According to DFT-r2SCAN, the D022 Al3Nb(112) / 7.3 O atoms per nm² / D022 Al3Nb(112) junction (sequence from the lowest layer up, close-packed rows parallel, top and bottom leads aligned) (remark: an idealized interface) has a closest O-Al approach of 1.76 Å and a closest O-Nb approach of 2.19 Å.
According to DFT-r2SCAN, interstitial O at the Σ3 (112)[1$\bar{1}$0] symmetric tilt grain boundary in CsCl-type NiAl (segregant areal density 1.24 nm^-2) has a closest O-Al approach of 1.79 Å, a closest O-Ni approach of 1.96 Å, a QTAIM (Bader) atomic charge of the O solute of -1.75 e and a solute-induced expansion normal to the boundary (relative to the clean boundary) of 0.08 Å.
According to DFT-r2SCAN, the D513 Ni2Al3(11-20) / 3 O atoms per nm² / D513 Ni2Al3(11-20) junction (lower layer first, close-packed rows parallel) (remark: an idealized interface) has a closest O-Al approach of 1.90 Å and a closest O-Ni approach of 3.19 Å.
According to DFT-r2SCAN, the V_Au–O complex in purple plague (AuAl$_2$) (No. 225) (nearest neighbors of O: 3 Al) has a d$_{min}$(O-Al) of 1.82 Å and a distance from O to the nearest ideal Au lattice site (vacant) of 1.34 Å.
According to DFT-r2SCAN, the defect pair of interstitial oxygen and off-center fluorine substituting for aluminum in aluminum (Al) (No. 225) (108-site cell, pair separation 2.33 Å, 2 common host neighbours, F with 3 and O with 4 Al neighbours) has a d$_{min}$(O-Al) of 1.86 Å.
According to DFT-r2SCAN, O$_\text{i}$ in platinum dialuminide (PtAl$_2$) (No. 225) (O at its preferred site, with 2 Al and 1 Pt in its coordination shell) has a d$_{min}$(O-Al) of 1.73 Å, a d$_{min}$(O-Pt) of 2.18 Å and a shortest distance from O to any Al site of the undistorted host lattice of 1.49 Å.
According to DFT-r2SCAN, O trapped at a vacancy of Al in ScAl (Pm-3m) (O next to 1 Al and 4 Sc) has a d$_{min}$(O-Al) of 1.84 Å, a d$_{min}$(O-Sc) of 2.20 Å, an O distance to the closest unrelaxed Al site (occupied sites only) of 1.62 Å and a d(O–nearest vacant Al site) of 1.8 Å.
At the DFT-r2SCAN level, interstitial O in RuAl (Pm-3m) (most stable site, O next to 2 Al and 4 Ru) shows a d$_{min}$(O-Al) of 1.81 Å, a d$_{min}$(O-Ru) of 2.16 Å and a shortest distance from O to any Al site of the undistorted host lattice of 1.49 Å.